Compound; Symmetry; Case; Functional; Result
CoNiPdPt; I-4m2, no. 119; -; r²SCAN; bulk modulus B 206 GPa
HfTi2S; Cmcm; -; r²SCAN; "modulus of rigidity 88.0 GPa; Young's modulus (Y) 221 GPa; Poisson's ratio 0.26; volumetric mass density 7.90 g/cm³; bulk modulus −V(∂P/∂V) 150 GPa; universal anisotropic index 0.15"
Rb2Mn3Br8; R-3m, no. 166; -; r2SCAN+U+rVV10; "d_NN(Mn–Br) 2.68 Å; d_NN(Rb–Br) 3.34 Å"
Y2RuIrGa; Imm2, no. 44; -; r²SCAN; "C11 177 GPa; C12 86.1 GPa; C13 129 GPa; C22 176 GPa; C23 73.0 GPa; C33 214 GPa"
VPd4Cu; Pmmm, no. 47; -; r²SCAN; "intraband plasma frequency 3.42 eV; r.m.s. Fermi speed 3.30 ×10⁵ m/s; product of resistivity and mean free path 15.2 ×10⁻¹⁶ Ω m²; smallest principal plasma frequency 2.88 eV; largest principal plasma frequency 4.13 eV; product of resistivity and electron mean free path along the most favourable axis 12.2 ×10⁻¹⁶ Ω m²"
KTaF6; P42/mcm, no. 132; -; r²SCAN; "distance to the convex hull 0.0 meV/atom; cohesive energy 5.27 eV per atom; volumetric mass density 4.14 g/cm³; formation energy per atom including spin-orbit coupling -3.511 eV per atom"
Y2FeRh2Ir2B4; Fmmm, no. 69; -; r²SCAN; "C44 114 GPa; C55 100 GPa; C66 109 GPa"
Mn2S3; R-3; -; r²SCAN; "partial DOS of Mn 3d states at E_F per eV and Mn atom 0.34; partial DOS of S 3p states at E_F per eV and S atom 0.23"
La3CuAl3; C2/m, no. 12; -; r²SCAN; density of electronic states at ε_F 0.65 per eV per atom
Tl2InPaTe4; P2/m, no. 10; -; r2SCAN+rVV10; formation energy -0.61 eV per atom
BaNiAl4; Pmma, no. 51; -; r²SCAN; "main component V_zz of the EFG tensor at Ba -6.58 ×10²¹ V/m²; Ba quadrupolar asymmetry parameter η_Q 0.40; Ba quadrupolar coupling constant C_Q (absolute value) 37.5 MHz; highest ν_NQR(Ba) 19.3 MHz; main component V_zz of the EFG tensor at Ni -1.33 ×10²¹ V/m²; Ni quadrupolar asymmetry parameter η_Q 0.55"
VB3; R-3m, no. 166; -; r²SCAN; resistivity–mean free path product along the worst axis 36.3 ×10⁻¹⁶ Ω m²
CaCd2Br6; C2/m, no. 12; -; r2SCAN+rVV10; "intralayer electron effective mass 0.35 mₑ; electron effective mass for density of states calculations 0.35 mₑ; conduction band effective density of states N_c at room temperature 5.3e+18 cm⁻³; energy of the next conduction band above the lowest one 0.82 eV; m_h* 1.7 mₑ; hole effective mass parallel to the layers 2.3 mₑ"
La5Ir4Sn10; P4/mbm, no. 127; -; r²SCAN; "C11 159 GPa; C12 60.0 GPa; C13 62.4 GPa; C33 156 GPa; C44 33.6 GPa; C66 45.7 GPa"
alpha-Mn-type Ti5Re24; -; -; r²SCAN; "C11 490 GPa; C12 250 GPa; C44 87.8 GPa"
BaPuS3; Pnma, no. 62; -; r2SCAN+rVV10; saturation magnetisation μ_0M_s 0.34 T
Sr4Au3Al; Pmm2, no. 25; -; r²SCAN; formation energy -0.65 eV per atom
Zn2AsAt; I-42d; -; r2SCAN+rVV10 shifted to the HSE06 gap; "n_⊥c (λ = 589 nm) 3.10; index of refraction for c-polarized light (589 nm) 3.12"
Tl2GeOS2; P-1; -; r2SCAN+rVV10; "Bader partial charge averaged over Tl sites 0.64 e; Bader partial charge averaged over Ge sites 1.83 e; Bader partial charge averaged over O sites -1.28 e; Bader partial charge averaged over S sites -0.92 e"
KTl2CeBr6; P21/c; -; r2SCAN+U; formation energy -1.70 eV per atom
NbVWRu; F-43m, no. 216; -; r²SCAN; "ε_2^inter(0.5 eV) 85; ε_2^inter(0.75 eV) 82; ε_2^inter(1 eV) 139; ε_2^inter(1.25 eV) 75; ε_2^inter(1.5 eV) 44; ε_2^inter(2 eV) 31"
K3LuF6; C2/m, no. 12; -; r²SCAN; "potassium 3p occupation number per atom 6.0; occupied K 3p band centre relative to the VBM -10.49 eV; lutetium 5d occupation number per atom 1.0; occupied Lu 5d band centre relative to the VBM -2.44 eV; lutetium 4f occupation number per atom 14; occupied Lu 4f band centre relative to the VBM -0.26 eV"
RuAgZn; P4/nmm; 99Ru Mössbauer spectrum; r²SCAN; "isomeric shift of ruthenium referred to Ru metal -0.13 mm/s; Ru quadrupole interaction eQV_zz -0.07 mm/s; main component V_zz of the EFG tensor at Ru -0.93 ×10²¹ V/m²; Ru quadrupolar asymmetry parameter η_Q 0.00"
Nb3Ru; Cmcm, no. 63; -; r²SCAN; "ε_2^inter(0.5 eV) 74; ε_2^inter(0.75 eV) 70; ε_2^inter(1 eV) 59; ε_2^inter(1.25 eV) 55; ε_2^inter(1.5 eV) 50; ε_2^inter(2 eV) 37"